Simulation summary

formula, case, theory, remark, result
amorphous In-Ga-Zn-O (In:Ga:Zn = 3:2:1), "Ga atom (bonded to 4 O; 3.33 Å from the defect) at interstitial H (charge +1; as a hydroxyl; nearest metals In at 2.5 Å, In at 2.5 Å, In at 2.6 Å, In at 3.1 Å and Ga at 3.3 Å)", r2SCAN, such values missed their lab check; a learned potential made the glass, ⁷¹Ga quadrupole coupling constant (C_Q) 22.8 MHz; quadrupolar asymmetry 0.65
non-crystalline Ga-Zn oxide of metal composition Ga:Zn = 5:1, "Ga atom (bonded to 5 O; 3.83 Å from the defect) at interstitial H (charge -1; as a hydroxyl; nearest metals Zn at 2.5 Å, Ga at 2.5 Å, Zn at 2.6 Å, Ga at 2.8 Å and Ga at 3.0 Å)", HSE06 on r2SCAN geometries, such values missed their lab check; a learned potential made the glass; metals trap two of the electrons, ⁷¹Ga quadrupole coupling constant (C_Q) 27.5 MHz
non-crystalline In-Ga oxide of metal composition In:Ga = 1:5, "Ga atom (bonded to 4 O; 3.74 Å from the defect) at an O vacancy (charge 0; the missing O was bonded to 3 Ga; nearest metals Ga at 1.4 Å, Ga at 1.7 Å, Ga at 2.1 Å, Ga at 3.1 Å and Ga at 3.6 Å)", LAK on r2SCAN geometries, such values missed their lab check; a learned potential made the glass, ⁷¹Ga quadrupole coupling constant (C_Q) 29.2 MHz
non-crystalline In-Ga oxide of metal composition In:Ga = 1:1, "Ga atom (bonded to 4 O at 1.85 to 1.90 Å) (the lower in coupling of 2 such), pristine, quenched model 7", r2SCAN, such values missed their lab check; a learned potential made the glass, ⁷¹Ga quadrupole coupling constant (C_Q) 12.6 MHz; quadrupolar asymmetry 0.86
amorphous In-Ga-Zn-O (In:Ga:Zn = 1:4:1), "Ga atom (bonded to 5 O; 2.80 Å from the defect) at an O vacancy holding two H (charge +2; as one H on metal and a hydroxyl; the missing O was bonded to 1 In, 1 Ga and 1 Zn; nearest metals Ga at 2.0 Å, In at 2.2 Å, Zn at 2.2 Å, Ga at 3.2 Å and Ga at 3.8 Å)", r2SCAN, such values missed their lab check; a learned potential made the glass, ⁷¹Ga quadrupole coupling constant (C_Q) 17.5 MHz; quadrupolar asymmetry 0.17
amorphous InGaZnO₄ generated with a cooling rate of 3 K/ps, "Ga atom (bonded to 4 O at 1.81 to 1.88 Å) (the 2nd highest in coupling of 3 such), pristine, quenched model 6", HSE06 on r2SCAN geometries, such values missed their lab check; a learned potential made the glass, ⁷¹Ga quadrupole coupling constant (C_Q) -12.2 MHz
non-crystalline Ga-Zn oxide of metal composition Ga:Zn = 1:1, "Ga atom (bonded to 4 O at 1.79 to 1.96 Å), pristine, quenched model 3", HSE06 on r2SCAN geometries, such values missed their lab check; a learned potential made the glass, ⁷¹Ga quadrupole coupling constant (C_Q) 23.9 MHz
non-crystalline In-Ga oxide of metal composition In:Ga = 1:2, "Ga atom (bonded to 4 O at 1.84 to 1.90 Å), pristine, quenched model 6", HSE06 on r2SCAN geometries, such values missed their lab check; a learned potential made the glass, ⁷¹Ga quadrupole coupling constant (C_Q) 13.2 MHz
non-crystalline Ga-Zn oxide of metal composition Ga:Zn = 2:1, "Ga atom (bonded to 5 O; to 4 O without the defect; 3.23 Å from the defect) at an O vacancy holding one H (charge -1; as H on metal; the missing O was bonded to 2 Ga and 1 Zn; nearest metals Zn at 1.8 Å, Ga at 1.8 Å, Ga at 2.4 Å, Ga at 3.0 Å and Ga at 3.2 Å)", r2SCAN, such values missed their lab check; a learned potential made the glass; it may ionize in a larger cell; metals trap two of the electrons, ⁷¹Ga quadrupole coupling constant (C_Q) -7.5 MHz; quadrupolar asymmetry 0.62
amorphous In-Ga-Zn oxide (In:Ga:Zn = 2:3:1), "Ga atom (neighbours O at 1.83, 1.84 and 1.95 Å; H at 1.52 Å; nearest metal In at 3.11 Å; 1.52 Å from the defect) at an O vacancy holding two H (charge 0; as two H on metals; the missing O was bonded to 2 In and 2 Ga; nearest metals Ga at 2.2 Å, In at 2.3 Å, In at 2.4 Å, Ga at 2.5 Å and In at 3.4 Å)", LAK on r2SCAN geometries, "such values missed their lab check; a learned potential made the glass; the sign means little, as η is near 1", ⁷¹Ga quadrupole coupling constant (C_Q) 28.5 MHz; quadrupolar asymmetry 0.90
amorphous In-Ga-Zn-O (In:Ga:Zn = 1:3:6), "Ga atom (bonded to 5 O at 1.85 to 2.02 Å), pristine, quenched model 5", r2SCAN, such values missed their lab check; a learned potential made the glass, ⁷¹Ga quadrupole coupling constant (C_Q) -16.5 MHz; quadrupolar asymmetry 0.30
amorphous Ga2O3, "Ga atom (bonded to 5 O at 1.90 to 2.02 Å), defect-free, quenched sample 7", HSE06 on r2SCAN geometries, such values missed their lab check; a learned potential made the glass, ⁷¹Ga quadrupole coupling constant (C_Q) 13.5 MHz
amorphous In-Ga-Zn-O (In:Ga:Zn = 1:2:1), "Ga atom (bonded to 4 O; 3.97 Å from the defect) at interstitial H (charge -1; as H on metal; nearest metals Ga at 1.7 Å, In at 2.1 Å, Zn at 3.5 Å, Ga at 3.6 Å and Ga at 3.8 Å)", r2SCAN, such values missed their lab check; a learned potential made the glass; usually not the lowest form at this charge; includes a lasting rearrangement of the glass, ⁷¹Ga quadrupole coupling constant (C_Q) -11.3 MHz; quadrupolar asymmetry 0.53
non-crystalline In-Ga oxide of metal composition In:Ga = 2:1, "Ga atom (bonded to 4 O; 3.15 Å from the defect) at an O vacancy holding one H (charge -1; as H on metal; the missing O was bonded to 1 In and 2 Ga; nearest metals In at 1.5 Å, Ga at 2.1 Å, Ga at 2.1 Å, In at 3.2 Å and Ga at 3.4 Å)", LAK on r2SCAN geometries, "such values missed their lab check; a learned potential made the glass; the structure isn't a minimum in HSE06; it may ionize in a larger cell; metals trap two of the electrons, and in HSE06 such forms are almost never as stable as charge +1", ⁷¹Ga quadrupole coupling constant (C_Q) 21.4 MHz